r²SCAN gives an O atom (bonded to 3 Ga; 3.76 Å from the defect) at an O vacancy (charge +2; the missing O was bonded to 1 Ga and 2 Zn; nearest metals Ga at 2.3 Å, Zn at 2.4 Å, Zn at 2.9 Å, Ga at 2.9 Å and Ga at 3.1 Å) in amorphous Ga-Zn oxide (Ga:Zn = 1:1) (remark: such values missed their lab check; a learned potential made the glass) a ¹⁷O quadrupole coupling constant (C_Q) of 6.36 MHz and a quadrupolar asymmetry of 0.35.

LAK on r²SCAN geometries predicts that an O atom (neighbours Ga at 1.87 Å (which has 4 O), Ga at 1.87 Å (4 O), Zn at 1.92 Å (4 O); 3.9 Å from the defect) at an O vacancy (charge 0; the missing O was bonded to 3 Ga; nearest metals Ga at 1.4 Å, Ga at 2.2 Å, Ga at 2.8 Å, Zn at 3.3 Å and Ga at 3.3 Å) in amorphous gallium zinc oxide with an atomic Ga:Zn ratio of 2:1 (remark: such values missed their lab check; a learned potential made the glass) has a ¹⁷O quadrupole coupling constant (C_Q) of 6.71 MHz and a quadrupolar asymmetry of 0.36.

r²SCAN predicts that an O atom (bonded to 1 In and 2 Ga; 2.70 Å from the defect) at an O vacancy holding one H (charge +1; as H on metal; the missing O was bonded to 3 Ga; nearest metals Ga at 1.9 Å, Ga at 1.9 Å, Ga at 2.6 Å, In at 3.2 Å and Ga at 3.3 Å) in amorphous indium gallium oxide with an atomic In:Ga ratio of 1:2 (remark: such values missed their lab check; a learned potential made the glass) has a ¹⁷O quadrupole coupling constant (C_Q) of 4.65 MHz and a quadrupolar asymmetry of 0.46.

LAK on r²SCAN geometries gives an O atom (bonded to 2 In, 1 Ga and 1 Zn; 3.40 Å from the defect) at interstitial H (charge +1; as a hydroxyl; nearest metals Zn at 2.3 Å, Zn at 2.4 Å, Zn at 2.5 Å, Ga at 2.6 Å and In at 2.9 Å) in InGaZnO4 (amorphous, quench rate = 3 K/ps) (remark: such values missed their lab check; a learned potential made the glass; includes a lasting rearrangement of the glass) a ¹⁷O quadrupole coupling constant (C_Q) of 1.78 MHz.

LAK on r²SCAN geometries predicts that an O atom (bonded to 4 In; 2.75 Å from the defect) at interstitial H (charge -1; as a hydroxyl; nearest metals In at 2.4 Å, Zn at 2.5 Å, In at 2.7 Å, In at 2.9 Å and In at 2.9 Å) in amorphous indium zinc oxide with an atomic In:Zn ratio of 5:1 (remark: such values missed their lab check; a learned potential made the glass; it may ionize in a larger cell; metals trap two of the electrons, and in HSE06 such forms are almost never as stable as charge +1) has a ¹⁷O quadrupole coupling constant (C_Q) of -1.37 MHz.

HSE06 on r²SCAN geometries predicts that an O atom (bonded to 1 In and 3 Zn; 3.39 Å from the defect) at an O vacancy with one H 2.3 Å away (charge -1; as H on metal; the missing O was bonded to 1 In and 4 Zn; the metals nearest to the vacant site are Zn at 1.5 Å, Zn at 1.7 Å, Zn at 2.0 Å, Zn at 2.4 Å and In at 2.4 Å) in amorphous indium zinc oxide with an atomic In:Zn ratio of 1:5 (remark: such values missed their lab check; a learned potential made the glass; it may ionize in a larger cell; metals trap two of the electrons, and in HSE06 such forms are almost never as stable as charge +1) has a ¹⁷O quadrupole coupling constant (C_Q) of 2.16 MHz.

LAK on r²SCAN geometries gives an O atom (bonded to 3 In; 2.79 Å from the defect) at an O vacancy holding two H (charge +2; as one H on metal and a hydroxyl; the missing O was bonded to 4 In; nearest metals In at 2.1 Å, In at 2.3 Å, In at 2.5 Å, In at 2.6 Å and Ga at 3.3 Å) in amorphous 4:1:1 indium-gallium-zinc oxide (remark: such values missed their lab check; a learned potential made the glass) a ¹⁷O quadrupole coupling constant (C_Q) of 5.64 MHz.

r²SCAN predicts that an O atom (bonded to 1 In and 2 Ga at 1.87 to 2.17 Å) in amorphous indium gallium oxide with an atomic In:Ga ratio of 2:1 (quenched, defect-free, sample ID 4) (remark: such values missed their lab check; a learned potential made the glass) has a ¹⁷O quadrupole coupling constant (C_Q) of 4.97 MHz and a quadrupolar asymmetry of 0.81.

LAK on r²SCAN geometries gives an O atom (bonded to 1 In and 2 Ga; 2.96 Å from the defect) at an O vacancy (charge +2; the missing O was bonded to 3 Ga; nearest metals Ga at 2.1 Å, Ga at 2.4 Å, Ga at 3.0 Å, Ga at 3.1 Å and Ga at 3.6 Å) in amorphous In-Ga oxide (In:Ga = 1:5) (remark: such values missed their lab check; a learned potential made the glass; includes a lasting rearrangement of the glass; the sign means little, as η is near 1) a ¹⁷O quadrupole coupling constant (C_Q) of -5.09 MHz.

r²SCAN predicts that an O atom (bonded to 3 In and 1 Zn at 1.97 to 2.25 Å) in amorphous In-Ga-Zn oxide (In:Ga:Zn = 3:1:1) (defect-free, quenched sample 5) (remark: such values missed their lab check; a learned potential made the glass) has a ¹⁷O quadrupole coupling constant (C_Q) of 1.55 MHz and a quadrupolar asymmetry of 0.75.

r²SCAN gives an O atom (bonded to 2 In and 1 Ga at 1.85 to 2.12 Å) in amorphous In-Ga-Zn oxide (In:Ga:Zn = 1:2:1) (defect-free, quenched sample 7) (remark: such values missed their lab check; a learned potential made the glass) a ¹⁷O quadrupole coupling constant (C_Q) of 5.78 MHz and a quadrupolar asymmetry of 0.72.

r²SCAN predicts that an O atom (bonded to 2 In and 1 Zn at 1.90 to 2.14 Å) in amorphous In-Ga-Zn oxide (In:Ga:Zn = 5:1:6) (defect-free, quenched sample 5) (remark: such values missed their lab check; a learned potential made the glass) has a ¹⁷O quadrupole coupling constant (C_Q) of 2.73 MHz and a quadrupolar asymmetry of 0.67.